WTeSe (P63mc)
functional: optB86b-vdW
cell volume per atom: 23 Å³ per atom

WPdSi (Fmm2)
functional: PET-MAD-S 1.6 (machine-learned potential)
cell volume per atom: 14 Å³ per atom

GaBP2 (R3m)
functional: r2SCAN meta-GGA
cell volume per atom: 16 Å³ per atom

Ba2SrCaZr4O12 (I4/mmm)
functional: rigid-ion Morse (force field)
cell volume per atom: 14 Å³ per atom